First-principles data

[PET-MAD-S 1.6 (machine-learned potential)] Ag4PdSn (C2, monoclinic): transverse sound velocity vt of the polycrystalline aggregate = 1.580 km s⁻¹, elastic-constant Debye temperature TD = 203.7 K
[MACE-MPA-0 (machine-learned potential)] Ir4Rh4Zn4Al3In (P-42m, tetragonal): transverse sound velocity vt of the polycrystalline aggregate = 2.712 km s⁻¹, elastic-constant Debye temperature TD = 372.5 K
[MEAM (force field)] CrFe3Co4 (Fmm2): transverse sound velocity vt of the polycrystalline aggregate = 2.975 km s⁻¹, elastic-constant Debye temperature TD = 441.5 K
[DFT-PBEsol] Sr2PbSnO6 (P21/c): transverse sound velocity vt of the polycrystalline aggregate = 2.994 km s⁻¹, elastic-constant Debye temperature TD = 413.2 K
[DFT-PBEsol] Cd2SnGeP2As2 (C2, monoclinic): transverse sound velocity vt of the polycrystalline aggregate = 2.369 km s⁻¹, elastic-constant Debye temperature TD = 269.6 K
[EAM (force field)] TaMo5W3 (Imm2, orthorhombic): transverse sound velocity vt of the polycrystalline aggregate = 2.991 km s⁻¹, elastic-constant Debye temperature TD = 395.1 K
[DFT-PBEsol] BaLa2SnO6 (P21/c, monoclinic): transverse sound velocity vt of the polycrystalline aggregate = 2.606 km s⁻¹, elastic-constant Debye temperature TD = 344.1 K
[PET-MAD-S 1.6+D3(BJ) (machine-learned potential)] Cu3AgCd2Ge2Te8 (C2, monoclinic): transverse sound velocity vt of the polycrystalline aggregate = 1.722 km s⁻¹, elastic-constant Debye temperature TD = 187.4 K
[MACE-MPA-0 (machine-learned potential)] Nb6ZrV2Cr3 (Cmmm, orthorhombic): transverse sound velocity vt of the polycrystalline aggregate = 1.747 km s⁻¹, elastic-constant Debye temperature TD = 234.1 K
[PET-MAD-S 1.6 (machine-learned potential)] Ti3Nb2MoSi2 (C2, monoclinic): transverse sound velocity vt of the polycrystalline aggregate = 3.419 km s⁻¹, elastic-constant Debye temperature TD = 454.9 K
[EAM (force field)] Co2Pt2Cu5 (Imm2, orthorhombic): transverse sound velocity vt of the polycrystalline aggregate = 2.054 km s⁻¹, elastic-constant Debye temperature TD = 302.2 K
[PET-OMAD-S (machine-learned potential)] Hg2Al3GaSe4Te4 (C2): transverse sound velocity vt of the polycrystalline aggregate = 1.796 km s⁻¹, elastic-constant Debye temperature TD = 194.6 K
[PET-OMAD-S (machine-learned potential)] TaMo5Pt10 (Immm, orthorhombic): transverse sound velocity vt of the polycrystalline aggregate = 2.573 km s⁻¹, elastic-constant Debye temperature TD = 346.8 K
[DFT-r2SCAN] Zr8NbMoGa6 (I-42m): transverse sound velocity vt of the polycrystalline aggregate = 2.630 km s⁻¹, elastic-constant Debye temperature TD = 328.8 K
[MACE-MPA-0 (machine-learned potential)] WPd2Au2 (Cm, monoclinic): transverse sound velocity vt of the polycrystalline aggregate = 2.025 km s⁻¹, elastic-constant Debye temperature TD = 268.1 K
[DFT-PBEsol] Fe2AgAl3 (P4/mmm): transverse sound velocity vt of the polycrystalline aggregate = 3.384 km s⁻¹, elastic-constant Debye temperature TD = 478.7 K
[DFT-PBEsol] Ta4Pt4Al3In (P-43m, cubic): transverse sound velocity vt of the polycrystalline aggregate = 2.531 km s⁻¹, elastic-constant Debye temperature TD = 318.5 K
[SevenNet-l3i5 (machine-learned potential)] Ti3CrCuTe8 (R3m, rhombohedral): transverse sound velocity vt of the polycrystalline aggregate = 1.487 km s⁻¹, elastic-constant Debye temperature TD = 165.9 K
[DFT-PBEsol] Co2Pd2Ni (I4mm, tetragonal): transverse sound velocity vt of the polycrystalline aggregate = 2.962 km s⁻¹, elastic-constant Debye temperature TD = 429.0 K
[SevenNet-l3i5 (machine-learned potential)] TaNb3N4O4 (C2, monoclinic): transverse sound velocity vt of the polycrystalline aggregate = 2.707 km s⁻¹, elastic-constant Debye temperature TD = 382.3 K
[DFT-PBEsol] CsHg2GaSe4 (I222, orthorhombic): transverse sound velocity vt of the polycrystalline aggregate = 1.214 km s⁻¹, elastic-constant Debye temperature TD = 127.5 K
[DFT-PBEsol] Al2Si2SO5 (Cm, monoclinic): transverse sound velocity vt of the polycrystalline aggregate = 4.935 km s⁻¹, elastic-constant Debye temperature TD = 717.6 K
[PET-OMat-S (machine-learned potential)] SrCo3Rh2P2 (Cm, monoclinic): transverse sound velocity vt of the polycrystalline aggregate = 2.924 km s⁻¹, elastic-constant Debye temperature TD = 397.2 K
[EAM (force field)] Co4Pd3Pt3Ni2 (P1, triclinic): transverse sound velocity vt of the polycrystalline aggregate = 2.155 km s⁻¹, elastic-constant Debye temperature TD = 307.9 K